Compound & Symmetry & System & Functional & Remark & Result \\
\hline
tetragonal barium metatitanate (BaTiO$_{3}$) & P4mm & tetragonal perovskite structure, in shear on (010) along [001], other stresses relaxed & DFT-r2SCAN & in r2SCAN the structure is unstable, or nearly so, even before it's strained & d(Ti–O) of the most stretched bond at shear strain γ = 0% 1.993 Å; d(Ti–O) of the most stretched bond at shear strain γ = 1.4% 2.221 Å; d(Ti–O) of the most stretched bond at shear strain γ = 1.92% 2.227 Å; d(Ti–O) of the most stretched bond at shear strain γ = 2.4% 2.233 Å; d(Ti–O) of the most stretched bond at shear strain γ = 3.5% 2.249 Å; d(Ti–O) of the most stretched bond at shear strain γ = 7% 2.331 Å \\
SrTiO3 & Pm-3m & cubic perovskite structure, in shear on (110) along [1-10], other stresses relaxed & DFT-r2SCAN & in r2SCAN the structure is unstable, or nearly so, even before it's strained & d(Ti–O) of the most stretched bond at shear strain γ = 0% 1.953 Å; d(Ti–O) of the most stretched bond at shear strain γ = 1.4% 1.967 Å; d(Ti–O) of the most stretched bond at shear strain γ = 3.5% 1.989 Å; d(Ti–O) of the most stretched bond at shear strain γ = 7% 2.030 Å; d(Ti–O) of the most stretched bond at shear strain γ = 10.5% 2.073 Å; d(Ti–O) of the most stretched bond at shear strain γ = 14% 2.121 Å \\